| crystal | space group | method | cell volume per atom [Å³ per atom] |
|---|---|---|---|
| Mg31PoTe24S8 | Cm, #8 | HSEsol | 30.3 |
| Ge7Se12Cl4 | P-4, #81 | HSE06+D3 | 26.3 |
| Co2NiAl3 | P-3m1 | r2SCAN | 11.6 |
| NdNiAl | Pnma, #62 | r2SCAN | 19.2 |
| LaYCu2O2Se2 | Pmma | HSE06 | 17.4 |
| ZnBe3Se4 | C2 | r2SCAN+rVV10 | 18.3 |
| Mn2NiAl | F-43m | r2SCAN | 12.9 |
| Mo2PS2 | P6_3/mmc, #194 | r2SCAN | 17.4 |
| Na2HfP2 | P-3m1, #164 | r2SCAN | 20.9 |
| Ni8O7 | Fm-3m, #225 | r2SCAN | 9.3 |
| Se2S7 | C2 | r2SCAN+rVV10 | 29.8 |
| Sc5GaN5 | P4/mmm | r2SCAN | 11.9 |
| KNb8O14 | P-3m1, #164 | r2SCAN | 12.1 |
| Ca2MgCrO6 | P2_1/c, #14 | r2SCAN+U | 10.8 |
| BeTi16V7O40 | P1 | r2SCAN+U | 10.7 |
| TiV19O20 | P-1, #2 | r2SCAN+U | 10.2 |
| YCu3O6 | I41/a | HSEsol | 10.9 |
| Zr6Zn23Si | Fm-3m, #225 | r2SCAN | 15.4 |
| ErPt4In | F-43m, #216 | r2SCAN | 18.0 |
| (CH4)2(S6) | P-3, #147 | r2SCAN+rVV10 | 14.6 |
| Mg2NiPt9 | P4/mmm, #123 | r2SCAN | 14.9 |
| FrLaF4 | Pnma | r2SCAN | 18.7 |
| MoNi4Cu2Pb | I-4m2 | r2SCAN | 14.0 |
| Ba4Mn3Th(PO4)8 | C2/m, #12 | r2SCAN+U | 14.0 |